Calculated properties

Crystal  Case  Method  Remark  ⁶⁹Ga isotropic hyperfine coupling [MHz]  Dipolar hyperfine coupling T(⁶⁹Ga) (A∥ = A_iso + 2T) [MHz]
GaP  vacancy–Mg complex (V_P–Mg_Ga), charge -1, spin 1/2, about Cs symmetry, nucleus: Ga with 3 P at 2.38 to 2.46 Å, 3.62 Å from the atom with the most spin, mean of 2 alike  DD-PBE0 on HSE06 geometries  the isotropic part lacks core polarization  343  10.2